Relaxed structures from a DFT study of a regular Al-O bond near the interface of Al2O3 on Ge(001)

They can include metastable forms and reference structures, such as a clean host or a free molecule. Learned potentials proposed many of the starting structures, and made any amorphous part.

A reaction's end (Al52FGe96H5O90), relaxed in HSE06:
244
Lattice="11.3521 0 0 0 11.3521 0 0.9681 0.4424 29.8057" pbc="T T T"
O 8.531 8.744 0.082
Ge 5.011 10.563 0.445
Ge 2.055 1.959 0.531
Ge 4.385 4.235 0.486
Ge 7.464 1.427 0.678
Ge 10.6 4.883 0.749
Ge 1.077 6.553 0.815
Ge 7.468 7.452 0.822
Ge 9.877 9.711 0.866
Ge 3.349 0.32 1.902
Ge 5.971 2.941 1.918
Ge 0.309 3.045 1.937
Ge 3.079 5.75 1.96
Ge 5.844 8.801 1.99
Ge 8.848 5.863 2.105
Ge 0.24 8.483 2.075
Ge 8.779 0.078 2.178
Ge 1.757 10.129 3.225
Ge 4.474 7.261 3.339
Ge 10.289 1.562 3.391
Ge 7.339 4.415 3.37
Ge 4.637 1.603 3.505
Ge 1.768 4.32 3.475
Ge 7.347 10.015 3.542
Ge 10.191 7.24 3.626
Ge 0.367 0.142 4.783
Ge 8.805 2.984 4.783
Ge 5.939 5.861 4.785
Ge 3.089 8.692 4.766
Ge 5.99 0.14 4.912
Ge 3.169 2.956 4.913
Ge 0.321 5.758 4.875
Ge 8.778 8.661 4.978
Ge 1.706 7.253 6.243
Ge 4.527 10.061 6.245
Ge 1.739 1.529 6.291
Ge 7.425 1.573 6.278
Ge 4.569 4.435 6.264
Ge 10.223 4.368 6.256
Ge 7.349 7.211 6.307
Ge 10.261 10.115 6.26
Ge 8.847 0.164 7.697
Ge 0.286 2.961 7.676
Ge 5.986 2.999 7.674
Ge 3.138 5.843 7.67
Ge 8.815 5.794 7.674
Ge 0.284 8.654 7.674
Ge 5.941 8.664 7.686
Ge 3.151 11.464 7.696
Ge 4.572 1.554 9.102
Ge 10.246 1.57 9.13
Ge 1.712 4.403 9.087
Ge 7.421 4.385 9.098
Ge 4.541 7.249 9.102
Ge 10.215 7.227 9.111
Ge 1.713 10.06 9.083
Ge 7.394 10.08 9.095
Ge 6.018 0.17 10.544
Ge 3.101 2.942 10.506
Ge 8.813 2.973 10.537
Ge 6.003 5.833 10.458
Ge 11.654 5.817 10.537
Ge 3.103 8.648 10.503
Ge 8.793 8.65 10.532
Ge 11.686 11.494 10.496
Ge 4.578 4.398 11.806
Ge 4.522 10.082 11.872
Ge 10.241 10.118 11.882
Ge 1.697 1.525 11.999
Ge 7.443 1.575 12.017
Ge 10.263 4.349 11.952
Ge 7.362 7.214 11.958
Ge 1.695 7.277 11.973
Ge 3.189 5.784 13.229
Ge 5.942 3.057 13.312
Ge 8.838 5.777 13.331
Ge 5.881 8.669 13.302
Ge 11.621 8.768 13.364
Ge 3.151 11.439 13.386
Ge 8.972 11.535 13.403
Ge 11.561 2.861 13.455
Ge 1.83 4.309 14.61
Ge 7.374 10.112 14.573
Ge 4.655 1.502 14.721
Ge 4.483 7.197 14.742
Ge 10.187 7.305 14.706
Ge 7.462 4.329 14.788
Ge 1.66 10.158 14.913
Ge 10.13 1.635 15.158
Ge 11.82 5.897 15.8
Ge 6.467 0.508 15.96
Ge 6.262 6.061 15.996
Ge 8.54 8.6 16.027
Ge 3.108 2.791 16.106
Ge 2.808 8.368 16.145
Ge 7.923 2.492 16.392
Ge 0.577 0.431 16.558
O 7.357 7.346 16.647
O 1.542 7.069 16.806
H 11.181 5.182 16.997
O 1.768 1.905 17.08
H 5.96 11.487 17.34
O 6.368 3.127 17.386
O 9.083 9.504 17.386
O 3.597 9.119 17.472
O 3.569 3.546 17.649
F 8.936 5.213 17.657
O 5.781 5.846 17.719
O 8.686 2.258 18.058
O 11.723 10.973 18.067
H 9.525 5.648 18.274
O 6.478 9.185 18.255
Al 5.256 4.222 18.402
Al 0.977 6.734 18.545
Al 6.596 7.36 18.533
Al 1.841 3.13 18.57
Al 4.779 9.179 18.705
O 1.661 5.081 18.815
Al 7.035 2.381 18.981
O 11.407 3.038 18.981
Al 8.333 9.375 18.991
O 5.78 1.233 19.212
O 1.21 8.284 19.189
O 10.68 6.166 19.282
O 8.141 7.572 19.379
Al 11.684 9.769 19.373
Al 9.849 2.204 19.53
O 5.053 7.671 19.572
O 6.58 3.915 19.742
O 4.356 4.775 19.824
O 10.05 9.164 19.836
O 4.443 10.384 19.945
Al 11.205 4.541 20.037
O 7.714 10.648 20.073
O 2.48 3.011 20.228
Al 6.025 11.265 20.227
Al 2.701 4.922 20.328
Al 9.766 7.449 20.341
O 8.1 1.876 20.353
O 10.262 0.691 20.556
O 9.759 3.724 20.673
O 1.351 10.678 20.692
Al 5.607 4.417 21.137
O 2.946 6.568 21.084
Al 3.087 10.466 21.101
O 1.048 4.967 21.274
Al 4.519 7.489 21.262
Al 8.549 11.659 21.357
Al 8.394 3.111 21.602
Al 11.618 0.431 21.651
O 5.641 6.116 21.698
O 11.139 7.348 21.69
O 8.756 6.982 21.823
Al 2.72 2.384 21.875
Al 1.382 6.614 21.91
O 3.437 0.644 22.022
O 3.5 8.977 22.012
O 6.247 11.499 22.003
O 4.553 3.293 22.064
O 6.228 8.499 22.118
O 0.965 1.885 22.322
O 7.256 4.211 22.335
Al 7.055 6.968 22.292
O 8.811 1.668 22.574
O 8.493 10.331 22.683
Al 4.892 0.581 23.069
Al 10.028 7.09 23.053
Al 6.751 9.861 23.109
O 11.272 10.88 23.155
O 2.57 3.24 23.498
O 1.667 6.717 23.574
Al 4.292 3.444 23.812
Al 3.845 9.049 23.767
O 5.099 10.361 23.875
Al 0.892 2.682 24.049
O 7.379 6.427 23.957
Al 9.758 10.239 23.968
Al 7.102 4.572 24.096
O 10.368 5.773 24.228
O 10.007 8.445 24.169
O 4.82 1.814 24.314
Al 8.863 1.826 24.287
O 10.294 2.883 24.424
O 4.414 7.576 24.395
O 5.295 4.757 24.528
O 7.366 2.75 24.556
O 2.581 10.009 24.643
Al 1.042 10.903 24.563
Al 12.111 5.919 24.723
O 7.126 9.104 24.835
O 9.027 11.556 24.988
O 1.313 1.225 25.051
O 0.867 4.234 25.177
Al 9.925 4.384 25.386
Al 4.892 6.324 25.445
Al 7.628 7.455 25.375
O 11.209 10.057 25.581
O 8.148 4.694 25.663
Al 10.71 8.248 25.934
Al 5.17 1.455 26.056
O 12.012 6.976 26.137
O 6.575 11.717 26.171
Al 7.301 3.219 26.311
Al 6.41 9.964 26.266
O 9.036 7.63 26.402
Al 3.236 10.141 26.366
O 3.711 0.576 26.465
O 6.33 6.87 26.475
O 2.748 3.093 26.676
O 3.757 5.867 26.727
Al 8.392 11.659 26.718
Al 2.11 1.435 26.755
O 5.667 2.954 26.817
O 8.517 2.128 26.88
Al 0.897 3.831 26.953
O 10.44 4.046 27.041
O 2.749 8.503 26.968
O 4.869 9.598 26.953
O 1.682 10.968 27.222
Al 2.134 6.833 27.271
O 7.906 9.951 27.317
Al 11.254 10.562 27.433
O 11.922 2.159 27.479
Al 3.429 4.352 27.63
O 10.697 8.898 27.647
O 9.973 11.729 27.576
Al 10.128 2.263 27.756
O 1.751 5.088 27.865
Al 8.97 8.656 27.934
Al 6.384 6.822 28.283
Al 3.872 8.612 28.432
O 6.233 5.195 28.893
O 7.993 7.462 28.903
H 5.539 10.506 28.901
O 2.578 1.36 29.013
O 2.542 7.318 28.975
Al 2.124 11.037 28.989
O 5.239 7.791 29.066
H 10.985 5.037 29.185
O 11.764 10.775 29.295
O 9.577 2.591 29.411
O 3.942 3.773 29.378
O 3.287 9.921 29.447
O 7.295 0.745 29.698

A reaction's end (Al52FGe96H5O90), relaxed in HSE06:
244
Lattice="11.3521 0 0 0 11.3521 0 0.9681 0.4424 29.8057" pbc="T T T"
O 8.528 8.748 0.09
Ge 5.003 10.569 0.44
Ge 2.059 1.962 0.535
Ge 4.386 4.236 0.489
Ge 7.465 1.425 0.68
Ge 10.595 4.888 0.741
Ge 1.075 6.552 0.818
Ge 7.464 7.456 0.829
Ge 9.877 9.714 0.868
Ge 3.347 0.325 1.906
Ge 5.971 2.943 1.915
Ge 0.302 3.048 1.929
Ge 3.074 5.749 1.962
Ge 5.833 8.805 1.985
Ge 8.845 5.865 2.104
Ge 0.239 8.485 2.074
Ge 8.775 0.078 2.18
Ge 1.751 10.134 3.222
Ge 4.464 7.266 3.334
Ge 10.281 1.568 3.385
Ge 7.332 4.419 3.366
Ge 4.635 1.609 3.505
Ge 1.757 4.323 3.472
Ge 7.336 10.018 3.538
Ge 10.186 7.244 3.621
Ge 0.357 0.147 4.775
Ge 8.795 2.988 4.777
Ge 5.928 5.865 4.775
Ge 3.079 8.696 4.762
Ge 5.982 0.145 4.91
Ge 3.16 2.959 4.906
Ge 0.311 5.763 4.872
Ge 8.77 8.664 4.968
Ge 10.208 4.375 6.249
Ge 1.694 7.26 6.239
Ge 4.516 10.065 6.239
Ge 1.727 1.534 6.28
Ge 7.414 1.581 6.274
Ge 4.553 4.444 6.255
Ge 7.34 7.213 6.291
Ge 10.249 10.122 6.25
Ge 3.135 0.117 7.684
Ge 8.835 0.17 7.689
Ge 0.273 2.967 7.662
Ge 5.97 3.01 7.664
Ge 3.121 5.847 7.665
Ge 8.795 5.799 7.665
Ge 0.269 8.662 7.667
Ge 5.935 8.664 7.668
Ge 4.551 1.566 9.084
Ge 10.232 1.582 9.116
Ge 1.686 4.409 9.08
Ge 7.398 4.395 9.092
Ge 10.192 7.236 9.096
Ge 4.535 7.254 9.084
Ge 1.696 10.072 9.075
Ge 7.379 10.081 9.08
Ge 5.998 0.176 10.511
Ge 11.667 0.159 10.487
Ge 3.075 2.945 10.494
Ge 8.795 2.983 10.521
Ge 5.977 5.837 10.46
Ge 11.619 5.822 10.522
Ge 3.104 8.658 10.474
Ge 8.777 8.658 10.525
Ge 4.548 4.391 11.803
Ge 1.695 7.278 11.918
Ge 4.504 10.105 11.852
Ge 10.23 10.129 11.871
Ge 1.675 1.535 12.001
Ge 7.428 1.564 11.98
Ge 10.224 4.362 11.952
Ge 7.346 7.218 11.951
Ge 3.138 5.778 13.211
Ge 5.909 3.01 13.274
Ge 8.794 5.778 13.345
Ge 5.87 8.698 13.273
Ge 11.669 8.793 13.305
Ge 8.954 0.2 13.391
Ge 11.533 2.879 13.447
Ge 3.127 11.438 13.388
Ge 1.768 4.341 14.632
Ge 10.23 7.343 14.603
Ge 7.33 10.161 14.569
Ge 4.612 1.506 14.73
Ge 4.377 7.289 14.662
Ge 7.34 4.328 14.76
Ge 1.629 10.182 14.93
Ge 10.082 1.675 15.147
Ge 11.749 5.929 15.833
Ge 6.031 6.045 15.903
Ge 8.625 8.662 15.91
Ge 6.424 0.527 15.989
Ge 3.058 2.813 16.1
O 7.585 7.09 16.154
Ge 2.75 8.379 16.18
Ge 7.855 2.537 16.401
Ge 11.886 0.476 16.549
O 1.483 7.081 16.829
H 10.997 5.268 17.004
H 7.976 6.551 16.964
O 1.723 1.933 17.072
H 5.92 11.424 17.348
O 6.312 3.16 17.383
O 9.129 9.313 17.409
O 3.659 9.019 17.48
O 3.522 3.562 17.642
O 5.546 5.918 17.616
O 11.69 10.999 18.046
O 8.657 2.365 18.056
F 7.938 5.938 18.134
O 6.559 8.852 18.118
Al 5.189 4.265 18.375
Al 1.81 3.179 18.578
Al 0.966 6.785 18.608
Al 4.886 9.02 18.677
O 1.66 5.119 18.828
Al 6.686 7.122 18.808
Al 7.007 2.45 18.996
O 11.379 3.099 18.971
Al 8.342 9.322 19.015
O 5.742 1.31 19.244
O 1.29 8.353 19.172
O 10.743 6.259 19.388
Al 11.708 9.798 19.362
Al 9.841 2.251 19.538
O 6.563 4 19.712
O 5.119 7.596 19.68
O 4.332 4.78 19.835
O 8.093 7.711 19.753
O 10.093 9.194 19.853
O 4.517 10.309 19.874
Al 11.175 4.611 20.045
O 7.682 10.676 19.975
O 2.457 3.026 20.23
Al 6.007 11.304 20.2
O 8.088 1.91 20.348
Al 2.682 4.94 20.353
Al 9.806 7.486 20.438
O 10.254 0.715 20.546
O 9.763 3.74 20.7
O 1.38 10.708 20.667
Al 3.13 10.449 21.035
Al 5.599 4.411 21.138
O 2.972 6.563 21.151
O 1.039 4.989 21.297
Al 8.525 11.658 21.325
Al 4.555 7.478 21.358
Al 11.619 0.426 21.637
Al 8.415 3.109 21.631
O 5.681 6.088 21.736
O 11.2 7.429 21.776
Al 2.729 2.371 21.859
O 8.838 6.891 21.932
O 3.483 0.634 21.96
Al 1.405 6.616 21.966
O 3.529 8.996 22.008
O 6.279 11.498 21.973
O 4.562 3.271 22.056
O 6.241 8.461 22.165
O 0.981 1.863 22.327
Al 7.115 6.942 22.305
O 7.259 4.186 22.35
O 8.812 1.645 22.571
O 8.499 10.313 22.651
Al 4.92 0.587 23.037
Al 10.099 7.084 23.123
Al 6.766 9.841 23.115
O 11.278 10.867 23.147
O 2.579 3.227 23.488
O 1.695 6.686 23.631
Al 4.297 3.434 23.804
Al 3.863 9.07 23.766
Al 9.758 10.233 23.946
O 5.125 10.373 23.861
O 7.36 6.411 23.991
Al 0.908 2.67 24.05
Al 7.1 4.562 24.107
O 10.011 8.454 24.209
O 4.83 1.803 24.3
Al 8.871 1.814 24.284
O 10.397 5.768 24.294
O 10.296 2.879 24.423
O 4.42 7.583 24.378
O 5.291 4.745 24.531
O 7.374 2.734 24.566
O 2.598 10.012 24.645
Al 1.051 10.895 24.557
Al 12.138 5.892 24.777
O 7.141 9.103 24.845
O 9.037 11.54 24.981
O 1.321 1.214 25.055
O 0.893 4.202 25.196
Al 9.927 4.368 25.407
Al 4.9 6.328 25.432
Al 7.638 7.451 25.389
O 11.245 10.051 25.6
O 8.152 4.677 25.68
Al 5.181 1.446 26.044
Al 10.724 8.248 25.959
O 12.024 6.969 26.176
O 6.588 11.712 26.169
Al 7.307 3.201 26.319
Al 6.422 9.961 26.274
O 9.043 7.623 26.423
Al 3.246 10.136 26.372
O 3.724 0.569 26.459
O 6.328 6.878 26.483
O 2.764 3.077 26.687
O 3.767 5.863 26.72
Al 8.406 11.65 26.716
Al 2.124 1.422 26.756
O 5.67 2.943 26.817
O 8.528 2.116 26.889
Al 0.917 3.811 26.97
O 2.766 8.498 26.977
O 4.88 9.598 26.962
O 10.457 4.028 27.056
O 1.704 10.961 27.238
Al 2.153 6.825 27.283
O 7.913 9.95 27.327
Al 11.273 10.559 27.436
O 11.937 2.14 27.493
Al 3.453 4.342 27.624
O 9.985 11.721 27.576
O 10.703 8.901 27.665
Al 10.141 2.249 27.763
O 1.774 5.074 27.875
Al 8.975 8.656 27.946
Al 6.386 6.824 28.288
Al 3.882 8.612 28.443
O 6.229 5.195 28.893
O 7.994 7.461 28.913
H 5.532 10.522 28.893
O 2.598 1.352 29.024
O 2.554 7.314 28.984
Al 2.136 11.034 29.003
O 5.248 7.794 29.082
H 10.981 5.048 29.175
O 11.772 10.78 29.304
O 9.586 2.582 29.417
O 3.952 3.768 29.383
O 3.293 9.913 29.467
O 7.291 0.749 29.701
